First-principles data

formula, system, method, maximum harmonic frequency ω_max [cm^-1]
monocation [Ga(NO3)2(H2O)4]⁺ in water solution, "octahedral, singlet, ligand bound by 2 O; ligand, in any protonation state: nitrate", B3LYP-D4/C-PCM with no outer waters, 3785
[Ru(HO2)2(OH)2(H2O)2]⁰(aq), "octahedral, triplet, ligand bound by 2 O, protonated at O ×2; ligand, in any protonation state: peroxide", B3LYP-D4/C-PCM with no outer waters, 3780
[NbO(H3SiO4)(OH)2(H2O)2]⁰(aq), "distorted octahedral, singlet, ligand bound by 1 O, protonated at O ×3; ligand, in any protonation state: silicate", B3LYP-D4/C-PCM with no outer waters, 3813
aqueous [Ti(SO4)(H2O)5]²⁺ ion, "pentagonal bipyramidal, singlet, ligand bound by 2 sulfuryl O; ligand, in any protonation state: sulfate", B3LYP-D4/C-PCM with no outer waters, 3798
aqueous [Cr(C2H3O2)(H2O)5]²⁺ ion, "octahedral, quartet, ligand bound by 1 carboxyl O; ligand, in any protonation state: acetate", B3LYP-D4/C-PCM with no outer waters, 3795
aqueous [In(NH3)3(OH)(H2O)2]²⁺ ion, "octahedrally coordinated, singlet spin state", B3LYP-D4/C-PCM with no outer waters, 3814
monocation [NbO(OH)2(H2O)3]⁺ in water solution, "distorted octahedral coordination, spin singlet", B3LYP-D4/C-PCM with no outer waters, 3826
[Bi(NH3)(H2O)7]³⁺ in aqueous solution, "DD-8 geometry, singlet", B3LYP-D4/C-PCM with no outer waters, 3830
[Ge(C2H3O2)(C2H4O2)(OH)3]⁰(aq), "trigonal bipyramidal, singlet, ligand bound by 2 carboxyl O, protonated at carboxyl O; ligand, in any protonation state: acetate", B3LYP-D4/C-PCM with no outer waters, 3784
aqueous species Cu(SO4)2³⁻, "linear, singlet, ligand bound by 2 sulfuryl O; ligand, in any protonation state: sulfate", B3LYP-D4/C-PCM with no outer waters, 1099
C3H6NO2⁻ dissolved in water, "singlet; ligand, in any protonation state: L-alaninate", B3LYP-D4/C-PCM with no outer waters, 3556
aqueous [GaCl(H2O)5]²⁺, "octahedral, singlet", B3LYP-D4/C-PCM with no outer waters, 3793
aqueous [Pd(OH)5(H2O)]⁻ ion, "octahedrally coordinated, singlet spin state", B3LYP-D4/C-PCM with no outer waters, 3777
aqueous [Fe(C6H5O3)(H2O)4]²⁺, "octahedral, sextet, ligand bound by 1 carbonyl O and 1 phenolic O; ligand, in any protonation state: maltolate", B3LYP-D4/C-PCM with no outer waters, 3812
aqueous [Bi(CH3N5)(OH)(H2O)5]²⁺, "distorted pentagonal bipyramidal, singlet, ligand bound by 1 ring N, protonated at ring N; ligand, in any protonation state: 5-aminotetrazolate", B3LYP-D4/C-PCM with no outer waters, 3824
aqueous [GeF3(OH)2]⁻, "trigonal bipyramidal, singlet", B3LYP-D4/C-PCM with no outer waters, 3784
aqueous [Sn(C3H4N2)(OH)(H2O)]⁺, "distorted trigonal pyramidal, singlet, ligand bound by 1 ring N, protonated at ring N; ligand, in any protonation state: imidazole", B3LYP-D4/C-PCM with no outer waters, 3799
aqueous species RuF6³⁻, "octahedral, spin multiplicity 2", B3LYP-D4/C-PCM with no outer waters, 474
aqueous [NbO(C3H2O4)(OH)2(H2O)]⁻ ion, "distorted octahedral, singlet, ligand bound by 2 carboxyl O; ligand, in any protonation state: malonate", B3LYP-D4/C-PCM with no outer waters, 3836
aqueous [AsO2(HO2)(OH)]⁻, "tetrahedral, singlet, ligand bound by 1 O, protonated at O; ligand, in any protonation state: peroxide", B3LYP-D4/C-PCM with no outer waters, 3741
aqueous [TiF5(H2O)]²⁻, "octahedral, doublet", B3LYP-D4/C-PCM with no outer waters, 3832
monocation [InCl2(H2O)4]⁺ in water solution, "octahedrally coordinated, singlet spin state", B3LYP-D4/C-PCM with no outer waters, 3799
aqueous [Ta(C6H5O7)(OH)3]⁻ ion, "distorted octahedral, singlet, ligand bound by 1 alcohol O and 2 carboxyl O, protonated at carboxyl O; ligand, in any protonation state: citrate", B3LYP-D4/C-PCM with no outer waters, 3821
[Au(C3H4N2)(H2O)3]³⁺ in aqueous solution, "square planar, singlet, ligand bound by 1 ring N, protonated at ring N; ligand, in any protonation state: pyrazole", B3LYP-D4/C-PCM with no outer waters, 3695